Computed values

According to DFT-r2SCAN, MgCdSe2 [Amm2, No. 38] (ε_biax = -0.5% in the (100) plane) has a median energy of the optical transitions of 6.050 eV, an energy relative to the unstrained cell of 0.252 meV/atom and a mean in-plane stress, positive in tension of -0.179 GPa. At the DFT-PBEsol level, NaGaTe2 [P-4m2, No. 115] (ε_biax = +1% in the (001) plane) shows a median energy of the optical transitions of 3.973 eV, an energy relative to the unstrained cell of 0.849 meV/atom and a mean in-plane stress, positive in tension of 0.467 GPa.